Compound, Case, Functional, Remark, Total ionisation cross section σ_ion for 10 eV electrons [Å²], Total ionisation cross section σ_ion for 12 eV electrons [Å²], Total ionisation cross section σ_ion for 15 eV electrons [Å²], Total ionisation cross section σ_ion for 20 eV electrons [Å²], Total ionisation cross section σ_ion for 30 eV electrons [Å²], Total ionisation cross section σ_ion for 50 eV electrons [Å²]
gaseous Pt(CO)2(NH3), name: amminedicarbonylplatinum, binary-encounter-Bethe (BEB) theory on G0W0 levels//ωB97X-D3(BJ), not checked against measurements, 0.788, 2.04, 3.74, 7.10, 12.1, 16.3
gaseous ReF3, name: rhenium trifluoride, binary-encounter-Bethe (BEB) theory on G0W0 levels//ωB97X-D3(BJ), not checked against measurements, 0.198, 0.685, 1.33, 2.76, 5.33, 7.72
gaseous PbI3, name: lead triiodide, binary-encounter-Bethe (BEB) theory on G0W0 levels//ωB97X-D3(BJ), "not checked against measurements; too low, as an outer core shell is left out", 0.309, 3.10, 7.65, 13.1, 19.0, 21.6
gaseous BHI, name: hydridoiodoboron, binary-encounter-Bethe (BEB) theory on G0W0 levels//ωB97X-D3(BJ), not checked against measurements, 0.191, 0.824, 2.26, 4.29, 6.67, 7.97
gaseous AuMe(NH3), name: ammine(methyl)gold, binary-encounter-Bethe (BEB) theory on G0W0 levels//ωB97X-D3(BJ), not checked against measurements, 0.436, 1.71, 3.81, 6.99, 11.2, 14.4
gaseous MoH2Cl, name: chlorodihydridomolybdenum, binary-encounter-Bethe (BEB) theory on G0W0 levels//ωB97X-D3(BJ), not checked against measurements, 0.125, 0.580, 2.39, 5.02, 8.05, 10.1
gaseous GeCl2(OH), name: dichloro(hydroxo)germanium, binary-encounter-Bethe (BEB) theory on G0W0 levels//ωB97X-D3(BJ), not checked against measurements, 0.0265, 0.189, 1.58, 4.35, 8.14, 11.2
gaseous Rh(CO)2, name: dicarbonylrhodium, binary-encounter-Bethe (BEB) theory on G0W0 levels//ωB97X-D3(BJ), not checked against measurements, 0.558, 1.52, 2.79, 5.24, 8.93, 12.1
gaseous C3H6, name: propene, binary-encounter-Bethe (BEB) theory on G0W0 levels//ωB97X-D3(BJ), not checked against measurements, 0.00239, 0.287, 0.984, 2.85, 5.65, 7.89
gaseous SiMe3(OtBu), name: (tert-butoxy)trimethylsilane, binary-encounter-Bethe (BEB) theory on G0W0 levels//ωB97X-D3(BJ), not checked against measurements, 0.0109, 0.542, 2.81, 8.94, 17.7, 24.8
gaseous Zr(SiH3)(NMe2)3, name: tris(dimethylamido)(silyl)zirconium, binary-encounter-Bethe (BEB) theory on G0W0 levels//ωB97X-D3(BJ), not checked against measurements, 1.29, 3.29, 7.37, 15.6, 26.8, 35.2
gaseous Sc(NHMe)3, name: tris(methylamido)scandium, binary-encounter-Bethe (BEB) theory on Hartree-Fock orbitals with an ωB97M-V threshold, not checked against measurements, 0.531, 1.47, 3.32, 7.50, 13.4, 18.4
gaseous GeHEt, name: ethylhydridogermanium, binary-encounter-Bethe (BEB) theory on G0W0 levels//ωB97X-D3(BJ), not checked against measurements, 0.358, 1.08, 2.46, 5.04, 8.40, 10.6
gaseous BCl2(iPr-amd), "name: dichloro(N,N'-diisopropylacetamidinato)borane", binary-encounter-Bethe (BEB) theory on G0W0 levels//ωB97X-D3(BJ), not checked against measurements, 0.194, 1.27, 4.79, 12.8, 24.3, 33.7
gaseous SiBr(NMe2)3, name: bromotris(dimethylamino)silane, binary-encounter-Bethe (BEB) theory on G0W0 levels//ωB97X-D3(BJ), not checked against measurements, 0.621, 2.13, 5.51, 12.9, 23.5, 31.8
gaseous Hf(GeH3)(NMe2)3, name: tris(dimethylamido)(germyl)hafnium, binary-encounter-Bethe (BEB) theory on Hartree-Fock orbitals with an ωB97M-V threshold, not checked against measurements, 1.25, 2.97, 6.37, 13.3, 23.4, 31.3